DFT results

We ran r²SCAN on monoclinic Na6Cl5F in C2/m, monoclinic and found that its nearest neighbours (Na–F) is 2.50 Å and its nearest neighbours (Na–Cl) is 2.71 Å.
We ran r²SCAN on monoclinic ordered Hf0.5Zr2.5C2 in C2/m, monoclinic and found that its interband ε2 (3 eV) is 12 and its interband ε2 (5 eV) is 8.1.
We ran r²SCAN on tetragonal ordered Sr0.2Ca0.8Sn3 in P4/mmm, tetragonal and found that its states at Fermi level with spin-orbit coupling is 0.24 per eV per atom.
When orthorhombic Ba2LaF8 in Immm, orthorhombic is calculated with r²SCAN, the magnetisation is 0.069 T and the spin polarisation at Fermi level is -100 %.
When tetragonal ordered W5Ge0.5Si2.5 in I422, tetragonal is calculated with r²SCAN, the states at the Fermi level per eV per atom of its element (W 5d) is 0.63, the states at the Fermi level per eV per atom of its element (Ge 4s) is 0.009, the states at the Fermi level per eV per atom of its element (Ge 4p) is 0.055 and the states at the Fermi level per eV per atom of its element (Si 3p) is 0.066.
When CaLaPd2Zn2 in P-3m1 is calculated with r²SCAN, the wavelength (dip in reflectance) is 390 nm and the reflectance (dip in reflectance) is 43 %.
When Bi2CoO3(SO4) in Pbcm is calculated with r2SCAN+U+rVV10 shifted to the HSE06 gap, the refractive index at 589 nm (along a) is 2.02, the refractive index at 589 nm (along b) is 2.09 and the refractive index at 589 nm (along c) is 2.11.
We ran r2SCAN+U+rVV10 on triclinic BaCuCo2Cl8 in P-1, triclinic and found that its quadrupole coupling size (Cu) is 85.7 MHz, its highest NQR line (Cu) is 42.8 MHz, its field gradient Vzz (Co) is -1.60 ×10²¹ V/m², its field gradient's asymmetry (Co) is 0.40, its quadrupole coupling size (Co) is 16.2 MHz and its highest NQR line (Co) is 3.41 MHz.